## tetragonal Na4MgGe (P4/nmm, tetragonal)
DFT-r2SCAN results
phonon contribution to the resistivity at T = 300 K along the best-conducting axis: 13.17 uOhm cm
electrical resistivity anisotropy ratio (max/min): 9.23
phonon-limited resistivity at 77 K from the Ziman formula (r2SCAN): 3.60 uOhm cm
phonon-limited temperature coefficient of resistivity α (r2SCAN, 300 K): 0.351 % per K
r2SCAN Drude scattering time τ at 300 K: 18.4 fs
r2SCAN plasma frequency: 3.77 eV

## Na4AlGe (P4/nmm)
DFT-PBEsol results
phonon contribution to the resistivity at T = 300 K along the best-conducting axis: 9.86 uOhm cm
electrical resistivity anisotropy ratio (max/min): 15.10
ρph(77 K) from Ziman's resistivity formula: 2.79 uOhm cm
phonon-limited (1/ρ)(dρ/dT) at T = 300 K: 0.35 % per K
electron momentum relaxation time at 300 K (Drude model): 29.3 fs
plasma frequency (PBEsol): 3.42 eV

## rhombohedral LiIr (R3m, rhombohedral)
DFT-r2SCAN results
phonon contribution to the resistivity at T = 300 K along the best-conducting axis: 6.58 uOhm cm
electrical resistivity anisotropy ratio (max/min): 694.85
phonon-limited resistivity at 77 K from the Ziman formula (r2SCAN): 1.70 uOhm cm
phonon-limited temperature coefficient of resistivity α (r2SCAN, 300 K): 0.355 % per K
r2SCAN Drude scattering time τ at 300 K: 9.8 fs
r2SCAN plasma frequency: 7.13 eV

## hexagonal copper(II) selenide (P63mc, hexagonal)
DFT-PBEsol results
phonon contribution to the resistivity at T = 300 K along the best-conducting axis: 23.61 uOhm cm
electrical resistivity anisotropy ratio (max/min): 1.09
ρph(77 K) from Ziman's resistivity formula: 4.87 uOhm cm
phonon-limited (1/ρ)(dρ/dT) at T = 300 K: 0.35 % per K
electron momentum relaxation time at 300 K (Drude model): 7.9 fs
plasma frequency (PBEsol): 5.07 eV

## orthorhombic LaNi2Rh2Si (Cmmm, orthorhombic)
DFT-PBEsol results
phonon contribution to the resistivity at T = 300 K along the best-conducting axis: 15.60 uOhm cm
electrical resistivity anisotropy ratio (max/min): 1.48
ρph(77 K) from Ziman's resistivity formula: 3.24 uOhm cm
phonon-limited (1/ρ)(dρ/dT) at T = 300 K: 0.36 % per K
electron momentum relaxation time at 300 K (Drude model): 11.8 fs
plasma frequency (PBEsol): 4.66 eV

## CsCl-type LuPd
DFT-PBEsol results
phonon contribution to the resistivity at T = 300 K along the best-conducting axis: 8.10 uOhm cm
electrical resistivity anisotropy ratio (max/min): 1.00
ρph(77 K) from Ziman's resistivity formula: 1.76 uOhm cm
phonon-limited (1/ρ)(dρ/dT) at T = 300 K: 0.34 % per K
electron momentum relaxation time at 300 K (Drude model): 12.4 fs
plasma frequency (PBEsol): 6.98 eV

## hexagonal YGa2 (P6/mmm, hexagonal)
DFT-r2SCAN results
phonon contribution to the resistivity at T = 300 K along the best-conducting axis: 23.10 uOhm cm
electrical resistivity anisotropy ratio (max/min): 2.00
phonon-limited resistivity at 77 K from the Ziman formula (r2SCAN): 5.55 uOhm cm
phonon-limited temperature coefficient of resistivity α (r2SCAN, 300 K): 0.35 % per K
r2SCAN Drude scattering time τ at 300 K: 7.7 fs
r2SCAN plasma frequency: 4.78 eV

## rhombohedral Li2PdP (R3m, rhombohedral)
DFT-r2SCAN results
phonon contribution to the resistivity at T = 300 K along the best-conducting axis: 14.87 uOhm cm
electrical resistivity anisotropy ratio (max/min): 23.98
phonon-limited resistivity at 77 K from the Ziman formula (r2SCAN): 3.67 uOhm cm
phonon-limited temperature coefficient of resistivity α (r2SCAN, 300 K): 0.367 % per K
r2SCAN Drude scattering time τ at 300 K: 7.1 fs
r2SCAN plasma frequency: 5.63 eV